Computed values

According to vdW-DF2, neutral antisite Mo on the Te sublattice (Mo$_{Te}$) (site 2 of 4) in TaMo$_{3}$S$_{4}$Te$_{4}$ in Pm, #6 (cell size N$_{atoms}$ = 24) has a near-Fermi-level density of states (DOS, window half-width ≈ 0.4 eV) of 0.192 states/eV per atom.